Computed values

crystal & symmetry & method & remark & energy of formation [eV per atom] \\
\hline
Sn$_{3}$PbTe$_{4}$ & Pm$\bar{3}$m & WC & - & -0.33 \\
Hf3TiN4 & Pm-3m & DFT (PBEsol) & - & -1.87 \\
MgZnSe2 & P3m1 & DFT (PBEsol) & - & -0.92 \\
GaBP$_{2}$ & R3m & r2SCAN+rVV10 & doubtful: it includes the strain energy of another functional's geometry & -0.23 \\
NbCo2Cu & P4/mmm & MACE-MPA-0 (machine-learned potential) & - & 0.00 \\
ZrHf3C4 & Pmmm & PET-MAD-S 1.6 (machine-learned potential) & - & -1.11 \\
Al$_{2}$PSb & P$\bar{4}$m2 & DFT (PBE) & - & -0.32 \\
HfTaNbN$_{3}$ & I4mm & r2SCAN meta-GGA & - & -1.42 \\